Calculated properties

| compound | space group | method | density ρ [g/cm³] | energy relative to competing phases [meV/atom] | E_coh [eV atom⁻¹] | total density of states (TDOS) at E_F [per eV per atom] |
|---|---|---|---|---|---|---|
| KTaNbO5 | Amm2, #38 | r²SCAN+rVV10 | 6.59 | 61 | 6.65 | 0.19 |